DFT results

r²SCAN gives RhIrO4 in Cmmm a volume per atom of 10.5 Å³ per atom.